Computed values

According to the learned potential PET-MAD (at r2SCAN's structures), La3Pt4Ge4 [Immm] has a ML-potential formation energy E_form of -1.115 eV atom⁻¹, a ΔE vs. the mixture or the other trial (MLIP) of 11 meV/atom and a P_MLIP (DFT cell) of -0.5 GPa.
At the r2SCAN+rVV10 level, Mn3Se4 [Fd-3m] shows an E_form of -0.79 eV atom⁻¹.
At the r2SCAN+rVV10 level, iron thiogallate [I-4] shows a mass density of 3.70 g/cm³, a formation energy with respect to competing phases of -5 meV/atom and a cohesive energy Ec of 4.07 eV atom⁻¹.
At the r2SCAN+D4 level, (C4H4N2)(CNBr)2 [C2/m] shows a theoretical direct band gap of 3.66 eV.
According to r2SCAN+U, Fe3SiO5 [P-31m] has an atomic volume of 12.9 Å³/atom.
According to r2SCAN+U+rVV10, chromium antimonate [Cmmm] has an E_form of -2.00 eV atom⁻¹.
According to r2SCAN meta-GGA, Sr2CuRuO6 [Cm] has a total magnetic moment per atom of 0.00 μB/atom.
According to r2SCAN meta-GGA, RbMo3Se3 [P63/m] has an E_form of -0.85 eV atom⁻¹.
At the r2SCAN meta-GGA level, LaPdZn [Pnma] shows an E_form of -0.72 eV atom⁻¹.
According to HSE06 hybrid DFT, KNa2VO4 [I-42m] has a theoretical direct band gap of 5.55 eV.
At the HSE06 hybrid DFT level, lanthanum orthotantalate [C2/c] shows a theoretical direct band gap of 5.87 eV.
According to r2SCAN meta-GGA, NiBe9 [R3m] has a mass density of 2.78 g/cm³, a formation energy with respect to competing phases of 146 meV/atom, a cohesive energy Ec of 3.89 eV atom⁻¹ and a total DOS at the Fermi energy of 0.26 per eV per atom.
According to HSE06 hybrid DFT, InRh2I7 [Fdd2] has a theoretical E_gap of 0.69 eV.
At the r2SCAN meta-GGA level, Tl2Ti4O9 [C2/m] shows a total magnetic moment per atom of 0.00 μB/atom.
At the r2SCAN+rVV10 level, thallium tantalum selenide [I-43m] shows a K0 of 26 GPa.
According to r2SCAN meta-GGA, BaSrZrO4 [C2/m] has an atomic volume of 16.2 Å³/atom.
At the r2SCAN linear response level, NaAgMnTe2 [Fdd2] (transition: Néel) shows a mean-field Néel temperature T_N from linear-response theory of 256 K, a θCW (linear response) of -248 K, a spin-wave bandwidth (linear response) of 28 meV and a linear-response magnon speed of 12.9 km s⁻¹.
At the r2SCAN meta-GGA level, CeMgGa [P-62m] shows a mass density of 5.24 g/cm³, a formation energy with respect to competing phases of -50 meV/atom, a cohesive energy Ec of 3.33 eV atom⁻¹ and a total DOS at the Fermi energy of 0.14 per eV per atom.
At the r2SCAN meta-GGA level, PdPtAu [P4/nmm] shows an E_form of -0.05 eV atom⁻¹.
At the r2SCAN meta-GGA level, Cs2Ba2U2O9 [C2] (no spin) shows a mass density of 6.90 g/cm³ and a cohesive energy Ec of 5.88 eV atom⁻¹.
According to r2SCAN+rVV10, Zn5(ClO4)(NO3)9 [P1] has a mass density of 3.03 g/cm³, a formation energy with respect to competing phases of 47 meV/atom and a cohesive energy Ec of 3.64 eV atom⁻¹.
According to DFT (PBEsol), PaPtGa [P-62m] has a maximum local moment m_max of 0.27 Bohr magnetons, a magnetization of 0.08 T, a magnitude of the spin polarisation of the Fermi-level density of states of 45 % and a min(E_non-FM) − EFM of 4 meV per magnetic atom.
According to r2SCAN meta-GGA, ZnCrSe2 [I-42d] has an atomic volume of 23.5 Å³/atom.
At the r2SCAN meta-GGA level, Rb2KAgF6 [P2_1/c] shows an E_form of -2.34 eV atom⁻¹.